Computed values

The reaction O-H* + HfCp2Me2 → O-Hf(C5H5)Me2* + CpH (HfCp2Me2 = bis(cyclopentadienyl)dimethylhafnium) at a full inhibitor layer of butanethiol (bound by BuSH + OH* → C4H9S* + H2O; 3.3 per nm²) on a-HfO2 (6.7 OH/nm²) (1.19 nm² cell) was studied in rev-vdW-DF2//r2SCAN+rVV10 (remark: not checked against measurements; a surface atom is drawn up, over an unknown barrier; one patch of a glass that a learned potential made; the separated products may be too high), where its reaction energy to the fully separated products, referenced to the separated reactants equals 0.83 eV.
NH* + * → H* + N* on Si-terminated TaSi2(10-12), with * a surface site was studied in rev-vdW-DF2 (remark: not checked against measurements; the surface itself rearranges), where its ΔrE for separately adsorbed species equals 0.22 eV.